DFT results

Calculations on solid Ru(C5Me5)2 (molecular crystal, space group Cmce, 2 formula units per primitive cell, hypothetical packing copied from the Fe analogue) with rev-vdW-DF2 (remark: this method missed its lab check on differences between like compounds; this functional's sublimation energies depend on the pseudopotentials) yield an electronic sublimation energy (no vibrational corrections) of 109.3 kJ mol⁻¹, a sublimation enthalpy ΔH<sub>sub</sub> at 298 K of 104.6 kJ mol⁻¹, a negative of the intermolecular contribution to the lattice energy (−U<sub>inter</sub>) of 114.9 kJ mol⁻¹ and an energy change on relaxing an isolated molecule from its crystal geometry of -5.5 kJ mol⁻¹.
With r2SCAN+rVV10//rev-vdW-DF2, we obtain for solid Co(tBu-dad)2 (molecular crystal, space group P212121, 4 formula units per primitive cell) (remark: the same calculation in rev-vdW-DF2 missed its lab check on differences between like compounds) an electronic sublimation energy (no vibrational corrections) of 129.6 kJ mol⁻¹ and a heat of sublimation at 298 K (approximated as static energy − 2RT) of 124.6 kJ mol⁻¹.